formula, functional, remark, log10 of an upper bound on the high-pressure rate constant in s⁻¹ at 200 °C, log10 of an upper bound on the high-pressure rate constant in s⁻¹ at 300 °C, log10 of an upper bound on the high-pressure rate constant in s⁻¹ at 400 °C
the gas-phase reaction [Mo(OiPr)4]2 → 2 Mo(OiPr)4, a collision-limit estimate on r²SCAN-D4//PBE0-D3(BJ), not checked against measurements; a ground state's spin is unsure, 3.8, 7.1, 9.4
gas-phase reaction WOF4(OMe2) → WOF4 + Me2O, a collision-limit estimate on ωB97M(2)//PBE0-D3(BJ), not checked against measurements, 7.6, 9.4, 10.6